DFT results

formula & system & method & remark & result \\
\hline
the reaction Ti(N(CH3)2)2Cl2* + Si* → Ti(N(CH3)2)2Cl* + SiCl* on Si-terminated C49-TiSi2(021) (axes a < c < b) & - & rev-vdW-DF2 & - & TS Ti···Cl distance (bond cleavage) 2.37 Å; chlorine-silicon distance in the activated complex (bond being formed) 2.78 Å; magnitude of the TS imaginary frequency with the slab atoms held fixed 19 1/cm; net adsorbate charge at the transition state from Bader analysis -1.00 e; zero-point energy contribution to the forward activation barrier 0.00 eV \\
the reaction Ti(CH3)Cl3* + Si* → Ti(CH3)Cl2* + SiCl* on Si/Ti-terminated Ti5Si3(0001) & - & rev-vdW-DF2 & the program warned about an electronic state; the barrier may be too low, as DFT didn't follow the whole path & TS Ti···Cl distance (bond cleavage) 3.10 Å; chlorine-silicon distance in the activated complex (bond being formed) 2.47 Å; magnitude of the TS imaginary frequency with the slab atoms held fixed 86 1/cm; net adsorbate charge at the transition state from Bader analysis -1.24 e; zero-point energy contribution to the forward activation barrier -0.06 eV \\
reaction Ti(CH3)Cl3* → Ti(CH3)Cl2* + Cl* on Al-terminated γ-TiAl(110) precovered with 8.8 H per nm² & 1.37 nm² cell & rev-vdW-DF2 & - & TS Ti···Cl distance (bond cleavage) 3.36 Å; magnitude of the TS imaginary frequency with the slab atoms held fixed 62 1/cm; net adsorbate charge at the transition state from Bader analysis -1.83 e; zero-point energy contribution to the forward activation barrier -0.02 eV \\